Relaxed structures from a DFT study of SiMe3(NMe2) adsorbed on GaN(10-10), with one NH2 on each top Ga and one H on each top N

They can include metastable forms and reference structures, such as a clean host or a free molecule. Learned potentials proposed many of the starting structures, and made any amorphous part.

A slab (C5Ga48H51N61Si), relaxed in r2SCAN+rVV10 with the first 72 atoms held:
166
Lattice="10.8451 0 0 -4.9375 9.0948 0 0 0 35" pbc="T T F"
H 2.153 0.94 5
H 4.947 2.454 5.001
H 7.739 3.969 5
H -0.313 5.485 5.001
H 2.476 7.003 5
H 5.271 8.517 5.001
H 4.32 0.944 5.148
H 7.113 2.458 5.148
H -0.94 3.975 5.149
H 1.854 5.49 5.149
H 4.644 7.007 5.148
H -3.407 8.523 5.148
N 1.445 0.383 5.471
N 4.237 1.899 5.471
N 7.03 3.414 5.471
N -1.023 4.93 5.472
N 1.769 6.446 5.472
N 4.561 7.962 5.471
H 8.385 1.216 6.479
H 0.332 2.733 6.479
H 3.125 4.248 6.479
H 5.918 5.764 6.479
H -2.135 7.279 6.479
H 0.656 8.796 6.479
Ga 1.394 0.711 7.309
Ga 4.186 2.227 7.309
Ga 6.979 3.743 7.309
Ga -1.074 5.258 7.309
Ga 1.718 6.775 7.31
Ga 4.51 8.29 7.309
N 8.537 0.934 7.448
N 0.484 2.45 7.448
N 3.276 3.966 7.448
N 6.068 5.481 7.448
N -1.985 6.997 7.448
N 0.807 8.513 7.448
Ga 6.809 0.778 8.312
N 3.084 0.95 8.274
Ga -1.244 2.294 8.312
N 5.876 2.466 8.274
Ga 1.548 3.81 8.312
N 8.668 3.982 8.274
Ga 4.341 5.326 8.312
N 0.615 5.498 8.275
Ga -3.712 6.841 8.312
N 3.407 7.013 8.274
Ga -0.92 8.357 8.312
N 6.199 8.529 8.274
N 7.122 0.198 10.128
Ga 2.789 1.514 10.105
N -0.93 1.714 10.127
Ga 5.582 3.03 10.106
N 1.862 3.23 10.127
Ga 8.374 4.546 10.106
N 4.654 4.745 10.127
Ga 0.321 6.062 10.106
N -3.399 6.261 10.127
Ga 3.113 7.577 10.106
N -0.607 7.777 10.128
Ga 5.905 9.093 10.105
Ga 5.421 0.001 11.048
N 1.697 0.198 11.031
Ga 8.213 1.517 11.047
N 4.489 1.714 11.031
Ga 0.16 3.033 11.048
N 7.282 3.229 11.032
Ga 2.952 4.549 11.048
N -0.771 4.745 11.031
Ga 5.745 6.064 11.048
N 2.021 6.261 11.031
Ga -2.309 7.58 11.048
N 4.813 7.777 11.031
Ga 1.394 0.759 12.863
N 8.517 0.955 12.876
Ga 4.186 2.275 12.862
N 0.463 2.47 12.877
Ga 6.979 3.791 12.863
N 3.255 3.987 12.877
Ga -1.073 5.307 12.863
N 6.047 5.502 12.877
Ga 1.719 6.823 12.864
N -2.006 7.018 12.876
Ga 4.51 8.338 12.864
N 0.787 8.533 12.876
Ga 6.816 0.756 13.798
N 3.096 0.955 13.784
Ga 9.608 2.271 13.799
N 5.888 2.471 13.782
Ga 1.555 3.788 13.799
N -2.163 3.987 13.783
Ga 4.347 5.304 13.8
N 0.629 5.503 13.786
Ga 7.139 6.82 13.799
N 3.42 7.02 13.789
Ga -0.913 8.335 13.797
N -4.634 8.535 13.787
Ga -0.008 0.015 15.607
N 7.113 0.192 15.626
Ga 2.782 1.533 15.602
N 9.905 1.707 15.627
Ga 5.575 3.053 15.598
N 1.849 3.225 15.628
Ga -2.478 4.567 15.6
N 4.642 4.745 15.628
Ga 0.316 6.08 15.605
N 7.436 6.26 15.625
Ga 3.108 7.596 15.609
N -0.614 7.773 15.624
N 1.719 0.172 16.485
N 4.509 1.693 16.476
N 7.301 3.207 16.472
N -0.752 4.721 16.481
N 2.041 6.235 16.492
N 4.834 7.752 16.493
Ga 8.214 1.484 16.582
Ga 0.163 2.994 16.588
Ga 2.959 4.505 16.592
Ga 5.756 6.022 16.598
Ga -2.299 7.539 16.584
Ga 0.486 9.063 16.582
H 1.538 0.542 17.424
H 4.329 2.066 17.415
H 7.117 3.589 17.408
H -0.936 5.094 17.418
H 1.866 6.599 17.434
H 4.657 8.121 17.433
N 8.496 0.849 18.338
N 0.46 2.336 18.334
N 3.263 3.814 18.323
N 6.077 5.315 18.31
N -1.971 6.874 18.321
N 0.788 8.438 18.336
H 5.35 4.639 18.539
H 7.769 0.172 18.567
H -0.271 1.67 18.581
H 2.541 3.135 18.562
H -2.711 6.233 18.605
H 0.115 7.715 18.581
H 8.439 1.577 19.045
H -1.935 7.599 19.029
H 5.65 0.058 19.052
H 0.449 3.051 19.055
H 3.264 4.504 19.065
H 6.11 5.974 19.089
H 3.619 6.73 19.355
H -3.834 8.621 19.81
H 5.253 8.7 19.914
C 3.3 6.899 20.388
H 3.001 7.946 20.464
C 6.158 8.488 20.487
H 2.402 6.3 20.565
H 5.239 4.168 20.83
N 6.14 7.133 21.013
H -2.612 6.922 21.078
H 0.344 0.158 21.276
Si 4.645 6.462 21.608
C 4.845 4.608 21.749
C -3.483 6.82 21.736
H 3.875 4.145 21.949
H 7.343 5.79 22.094
H 5.508 4.325 22.57
H -3.321 7.482 22.602
C 4.184 7.146 23.292
H 4.067 8.232 23.26
H 3.24 6.724 23.648
H 4.948 6.916 24.039

A slab (C5Ga48H51N61Si), relaxed in r2SCAN+rVV10 with the first 72 atoms held:
166
Lattice="10.8451 0 0 -4.9375 9.0948 0 0 0 35" pbc="T T F"
H 2.153 0.94 5
H 4.947 2.454 5.001
H 7.739 3.969 5
H -0.313 5.485 5.001
H 2.476 7.003 5
H 5.271 8.517 5.001
H 4.32 0.944 5.148
H 7.113 2.458 5.148
H -0.94 3.975 5.149
H 1.854 5.49 5.149
H 4.644 7.007 5.148
H -3.407 8.523 5.148
N 1.445 0.383 5.471
N 4.237 1.899 5.471
N 7.03 3.414 5.471
N -1.023 4.93 5.472
N 1.769 6.446 5.472
N 4.561 7.962 5.471
H 8.385 1.216 6.479
H 0.332 2.733 6.479
H 3.125 4.248 6.479
H 5.918 5.764 6.479
H -2.135 7.279 6.479
H 0.656 8.796 6.479
Ga 1.394 0.711 7.309
Ga 4.186 2.227 7.309
Ga 6.979 3.743 7.309
Ga -1.074 5.258 7.309
Ga 1.718 6.775 7.31
Ga 4.51 8.29 7.309
N 8.537 0.934 7.448
N 0.484 2.45 7.448
N 3.276 3.966 7.448
N 6.068 5.481 7.448
N -1.985 6.997 7.448
N 0.807 8.513 7.448
Ga 6.809 0.778 8.312
N 3.084 0.95 8.274
Ga -1.244 2.294 8.312
N 5.876 2.466 8.274
Ga 1.548 3.81 8.312
N 8.668 3.982 8.274
Ga 4.341 5.326 8.312
N 0.615 5.498 8.275
Ga -3.712 6.841 8.312
N 3.407 7.013 8.274
Ga -0.92 8.357 8.312
N 6.199 8.529 8.274
N 7.122 0.198 10.128
Ga 2.789 1.514 10.105
N -0.93 1.714 10.127
Ga 5.582 3.03 10.106
N 1.862 3.23 10.127
Ga 8.374 4.546 10.106
N 4.654 4.745 10.127
Ga 0.321 6.062 10.106
N -3.399 6.261 10.127
Ga 3.113 7.577 10.106
N -0.607 7.777 10.128
Ga 5.905 9.093 10.105
Ga 5.421 0.001 11.048
N 1.697 0.198 11.031
Ga 8.213 1.517 11.047
N 4.489 1.714 11.031
Ga 0.16 3.033 11.048
N 7.282 3.229 11.032
Ga 2.952 4.549 11.048
N -0.771 4.745 11.031
Ga 5.745 6.064 11.048
N 2.021 6.261 11.031
Ga -2.309 7.58 11.048
N 4.813 7.777 11.031
Ga 1.395 0.76 12.863
N 8.516 0.954 12.876
Ga 4.187 2.275 12.863
N 0.463 2.47 12.877
Ga 6.978 3.79 12.863
N 3.256 3.986 12.877
Ga -1.074 5.306 12.863
N 6.047 5.501 12.876
Ga 1.719 6.823 12.863
N -2.006 7.018 12.876
Ga 4.511 8.338 12.864
N 0.787 8.534 12.876
Ga 6.817 0.756 13.8
N 3.096 0.956 13.786
Ga 9.608 2.271 13.799
N 5.888 2.471 13.786
Ga 1.556 3.788 13.799
N -2.164 3.986 13.783
Ga 4.348 5.303 13.8
N 0.629 5.503 13.782
Ga 7.139 6.819 13.798
N 3.421 7.019 13.786
Ga -0.914 8.336 13.797
N -4.633 8.535 13.786
Ga -0.007 0.016 15.606
N 7.114 0.195 15.629
Ga 2.784 1.532 15.605
N 9.906 1.708 15.628
Ga 5.576 3.049 15.605
N 1.853 3.225 15.627
Ga -2.478 4.566 15.599
N 4.643 4.741 15.629
Ga 0.315 6.084 15.599
N 7.433 6.257 15.623
Ga 3.107 7.596 15.605
N -0.616 7.776 15.623
N 1.72 0.171 16.488
N 4.51 1.691 16.486
N 7.303 3.205 16.483
N -0.752 4.724 16.471
N 2.04 6.237 16.482
N 4.834 7.752 16.486
Ga 8.22 1.478 16.591
Ga 0.162 3.001 16.582
Ga 2.956 4.51 16.59
Ga 5.752 6.024 16.589
Ga -2.298 7.534 16.593
Ga 0.489 9.057 16.588
H 1.54 0.543 17.426
H 4.331 2.061 17.425
H 7.122 3.579 17.421
H -0.929 5.101 17.409
H 1.855 6.609 17.421
H 4.655 8.12 17.427
N 8.529 0.824 18.337
N 0.457 2.379 18.337
N 3.256 3.859 18.338
N 6.061 5.359 18.33
N -1.98 6.822 18.307
N 0.791 8.393 18.329
H -2.682 6.106 18.495
H 7.82 0.136 18.584
H -0.25 1.693 18.592
H 2.527 3.191 18.585
H 5.332 4.698 18.594
H 0.054 7.734 18.577
H 5.72 0.012 19.05
H 0.418 3.106 19.045
H 8.495 1.538 19.058
H 3.234 4.578 19.055
H 6.083 6.073 19.05
H -2.063 7.479 19.083
H 2.925 0.865 19.361
H -4.233 8.688 19.369
C 2.925 0.721 20.451
C -4.105 8.629 20.459
H -0.191 6.67 20.706
H 3.964 0.694 20.783
H 6.229 7.73 20.805
N -2.702 8.594 20.817
H 0.314 0.406 20.885
H 2.45 1.613 20.885
H 7.746 5.534 21.002
C -0.286 7.168 21.674
H 0.348 8.056 21.658
C -3.061 5.955 22.01
Si -2.078 7.544 22.051
H 6.759 6.077 22.366
H 0.119 6.5 22.44
H -2.583 5.216 22.658
H 3.305 0.152 23.808
C -2.193 8.31 23.758
H -3.229 8.532 24.024
H -1.789 7.645 24.526

A slab (C5Ga48H51N61Si), relaxed in r2SCAN+rVV10 with the first 72 atoms held:
166
Lattice="10.8451 0 0 -4.9375 9.0948 0 0 0 35" pbc="T T F"
H 2.153 0.94 5
H 4.947 2.454 5.001
H 7.739 3.969 5
H -0.313 5.485 5.001
H 2.476 7.003 5
H 5.271 8.517 5.001
H 4.32 0.944 5.148
H 7.113 2.458 5.148
H -0.94 3.975 5.149
H 1.854 5.49 5.149
H 4.644 7.007 5.148
H -3.407 8.523 5.148
N 1.445 0.383 5.471
N 4.237 1.899 5.471
N 7.03 3.414 5.471
N -1.023 4.93 5.472
N 1.769 6.446 5.472
N 4.561 7.962 5.471
H 8.385 1.216 6.479
H 0.332 2.733 6.479
H 3.125 4.248 6.479
H 5.918 5.764 6.479
H -2.135 7.279 6.479
H 0.656 8.796 6.479
Ga 1.394 0.711 7.309
Ga 4.186 2.227 7.309
Ga 6.979 3.743 7.309
Ga -1.074 5.258 7.309
Ga 1.718 6.775 7.31
Ga 4.51 8.29 7.309
N 8.537 0.934 7.448
N 0.484 2.45 7.448
N 3.276 3.966 7.448
N 6.068 5.481 7.448
N -1.985 6.997 7.448
N 0.807 8.513 7.448
Ga 6.809 0.778 8.312
N 3.084 0.95 8.274
Ga -1.244 2.294 8.312
N 5.876 2.466 8.274
Ga 1.548 3.81 8.312
N 8.668 3.982 8.274
Ga 4.341 5.326 8.312
N 0.615 5.498 8.275
Ga -3.712 6.841 8.312
N 3.407 7.013 8.274
Ga -0.92 8.357 8.312
N 6.199 8.529 8.274
N 7.122 0.198 10.128
Ga 2.789 1.514 10.105
N -0.93 1.714 10.127
Ga 5.582 3.03 10.106
N 1.862 3.23 10.127
Ga 8.374 4.546 10.106
N 4.654 4.745 10.127
Ga 0.321 6.062 10.106
N -3.399 6.261 10.127
Ga 3.113 7.577 10.106
N -0.607 7.777 10.128
Ga 5.905 9.093 10.105
Ga 5.421 0.001 11.048
N 1.697 0.198 11.031
Ga 8.213 1.517 11.047
N 4.489 1.714 11.031
Ga 0.16 3.033 11.048
N 7.282 3.229 11.032
Ga 2.952 4.549 11.048
N -0.771 4.745 11.031
Ga 5.745 6.064 11.048
N 2.021 6.261 11.031
Ga -2.309 7.58 11.048
N 4.813 7.777 11.031
Ga 1.395 0.759 12.863
N 8.517 0.956 12.876
Ga 4.187 2.276 12.863
N 0.464 2.47 12.877
Ga 6.979 3.791 12.864
N 3.256 3.987 12.877
Ga -1.074 5.306 12.863
N 6.048 5.502 12.877
Ga 1.719 6.822 12.863
N -2.006 7.018 12.876
Ga 4.511 8.339 12.863
N 0.787 8.534 12.876
Ga 6.816 0.757 13.797
N 3.097 0.956 13.786
Ga 9.609 2.272 13.799
N 5.888 2.472 13.786
Ga 1.555 3.787 13.799
N -2.164 3.987 13.786
Ga 4.348 5.304 13.799
N 0.628 5.502 13.783
Ga 7.14 6.819 13.801
N 3.421 7.019 13.782
Ga -0.914 8.335 13.798
N -4.632 8.535 13.786
Ga -0.008 0.018 15.604
N 7.113 0.198 15.623
Ga 2.785 1.532 15.605
N 9.907 1.711 15.628
Ga 5.577 3.049 15.606
N 1.853 3.224 15.627
Ga -2.476 4.565 15.605
N 4.645 4.741 15.628
Ga 0.314 6.083 15.6
N 7.436 6.257 15.63
Ga 3.107 7.6 15.598
N -0.619 7.774 15.624
N 1.718 0.173 16.486
N 4.512 1.687 16.488
N 7.303 3.206 16.486
N -0.749 4.721 16.483
N 2.041 6.241 16.471
N 4.832 7.754 16.481
Ga 8.22 1.478 16.587
Ga 0.168 2.995 16.591
Ga 2.954 4.517 16.582
Ga 5.748 6.028 16.589
Ga -2.3 7.54 16.59
Ga 0.495 9.051 16.594
H 1.54 0.541 17.427
H 4.329 2.059 17.426
H 7.124 3.576 17.427
H -0.931 5.097 17.42
H 1.863 6.618 17.409
H 4.647 8.125 17.419
N 8.523 0.805 18.325
N 0.476 2.34 18.337
N 3.246 3.894 18.337
N 6.046 5.382 18.339
N -1.989 6.872 18.329
N 0.816 8.345 18.31
H 0.11 7.637 18.508
H 7.78 0.15 18.568
H -0.23 1.649 18.583
H 2.538 3.206 18.59
H 5.315 4.717 18.589
H -2.72 6.215 18.596
H 8.517 1.517 19.049
H 3.205 4.619 19.047
H 0.438 3.053 19.059
H 6.028 6.104 19.053
H -1.955 7.582 19.054
H 0.757 9.006 19.086
H 5.705 2.463 19.291
H 3.558 1.123 19.44
C 5.785 2.34 20.38
C 3.745 1.076 20.522
H 6.844 2.356 20.641
N 5.168 1.099 20.804
H 5.306 3.222 20.83
H 3.292 0.158 20.898
H 0.381 7.095 20.934
H 3.048 8.833 20.921
H 3.215 1.928 20.973
C 7.686 0.093 21.91
C 0.204 7.499 21.933
Si 5.827 0.136 22.092
H 8.153 1.065 22.077
H -0.868 7.442 22.137
H 0.699 6.841 22.653
H 3.168 8.501 22.65
C 5.389 0.816 23.783
H 4.306 0.864 23.922
H 5.783 1.827 23.917
H 5.796 0.194 24.585

A slab (C5Ga48H51N61Si), relaxed in r2SCAN+rVV10 with the first 72 atoms held:
166
Lattice="10.8451 0 0 -4.9375 9.0948 0 0 0 35" pbc="T T F"
H 2.153 0.94 5
H 4.947 2.454 5.001
H 7.739 3.969 5
H -0.313 5.485 5.001
H 2.476 7.003 5
H 5.271 8.517 5.001
H 4.32 0.944 5.148
H 7.113 2.458 5.148
H -0.94 3.975 5.149
H 1.854 5.49 5.149
H 4.644 7.007 5.148
H -3.407 8.523 5.148
N 1.445 0.383 5.471
N 4.237 1.899 5.471
N 7.03 3.414 5.471
N -1.023 4.93 5.472
N 1.769 6.446 5.472
N 4.561 7.962 5.471
H 8.385 1.216 6.479
H 0.332 2.733 6.479
H 3.125 4.248 6.479
H 5.918 5.764 6.479
H -2.135 7.279 6.479
H 0.656 8.796 6.479
Ga 1.394 0.711 7.309
Ga 4.186 2.227 7.309
Ga 6.979 3.743 7.309
Ga -1.074 5.258 7.309
Ga 1.718 6.775 7.31
Ga 4.51 8.29 7.309
N 8.537 0.934 7.448
N 0.484 2.45 7.448
N 3.276 3.966 7.448
N 6.068 5.481 7.448
N -1.985 6.997 7.448
N 0.807 8.513 7.448
Ga 6.809 0.778 8.312
N 3.084 0.95 8.274
Ga -1.244 2.294 8.312
N 5.876 2.466 8.274
Ga 1.548 3.81 8.312
N 8.668 3.982 8.274
Ga 4.341 5.326 8.312
N 0.615 5.498 8.275
Ga -3.712 6.841 8.312
N 3.407 7.013 8.274
Ga -0.92 8.357 8.312
N 6.199 8.529 8.274
N 7.122 0.198 10.128
Ga 2.789 1.514 10.105
N -0.93 1.714 10.127
Ga 5.582 3.03 10.106
N 1.862 3.23 10.127
Ga 8.374 4.546 10.106
N 4.654 4.745 10.127
Ga 0.321 6.062 10.106
N -3.399 6.261 10.127
Ga 3.113 7.577 10.106
N -0.607 7.777 10.128
Ga 5.905 9.093 10.105
Ga 5.421 0.001 11.048
N 1.697 0.198 11.031
Ga 8.213 1.517 11.047
N 4.489 1.714 11.031
Ga 0.16 3.033 11.048
N 7.282 3.229 11.032
Ga 2.952 4.549 11.048
N -0.771 4.745 11.031
Ga 5.745 6.064 11.048
N 2.021 6.261 11.031
Ga -2.309 7.58 11.048
N 4.813 7.777 11.031
Ga 1.395 0.759 12.864
N 8.517 0.955 12.876
Ga 4.186 2.275 12.864
N 0.463 2.47 12.877
Ga 6.979 3.79 12.863
N 3.255 3.986 12.876
Ga -1.074 5.306 12.862
N 6.048 5.502 12.876
Ga 1.719 6.823 12.863
N -2.006 7.018 12.876
Ga 4.512 8.339 12.863
N 0.786 8.534 12.877
Ga 6.816 0.756 13.799
N 3.095 0.956 13.789
Ga 9.609 2.271 13.8
N 5.888 2.47 13.785
Ga 1.555 3.787 13.798
N -2.164 3.986 13.784
Ga 4.348 5.304 13.796
N 0.628 5.503 13.782
Ga 7.14 6.82 13.799
N 3.421 7.02 13.784
Ga -0.915 8.336 13.8
N -4.632 8.535 13.789
Ga -0.005 0.016 15.609
N 7.115 0.196 15.628
Ga 2.784 1.531 15.61
N 9.907 1.708 15.63
Ga 5.576 3.049 15.603
N 1.853 3.224 15.626
Ga -2.477 4.566 15.601
N 4.642 4.741 15.621
Ga 0.312 6.085 15.598
N 7.435 6.258 15.625
Ga 3.108 7.598 15.602
N -0.62 7.776 15.627
N 1.72 0.171 16.497
N 4.511 1.691 16.489
N 7.303 3.205 16.481
N -0.75 4.722 16.475
N 2.038 6.242 16.474
N 4.834 7.75 16.487
Ga 8.219 1.48 16.59
Ga 0.166 2.999 16.585
Ga 2.954 4.518 16.579
Ga 5.751 6.02 16.585
Ga -2.301 7.535 16.602
Ga 0.491 9.056 16.588
H 1.537 0.539 17.436
H 4.338 2.062 17.429
H 7.117 3.582 17.418
H -0.927 5.099 17.413
H 1.855 6.611 17.414
H 4.657 8.115 17.428
N 8.526 0.834 18.34
N 0.461 2.364 18.34
N 3.257 3.89 18.329
N 6.048 5.328 18.316
N -1.99 6.825 18.318
N 0.794 8.373 18.322
H -2.678 6.095 18.5
H 7.831 0.13 18.583
H -0.267 1.694 18.585
H 2.562 3.19 18.58
H 5.305 4.674 18.559
H 0.049 7.72 18.565
H 0.426 3.094 19.045
H 3.211 4.607 19.046
H 6.063 6.03 19.048
H 8.467 1.548 19.06
H -2.077 7.466 19.107
H 0.805 9.075 19.054
H 3.621 1.008 19.555
H 6.342 8.074 19.798
H 1.075 0.562 20.217
C 3.614 1.341 20.597
C -4.076 8.666 20.62
H 2.826 2.09 20.692
H 4.562 1.85 20.789
H 7.327 6.056 20.864
H 0.119 7.373 20.934
N -2.869 8.04 21.126
H 5.985 8.763 21.388
C -3.12 6.712 21.649
Si -1.573 9.003 21.768
C -0.045 7.928 21.861
H -2.195 6.259 22.009
H 0.837 8.55 22.035
H 6.998 6.715 22.477
H -0.095 7.21 22.682
C 2.996 0.576 23.481
H 2.104 1.207 23.477
H 3.825 1.18 23.861
H -2.112 8.861 24.196
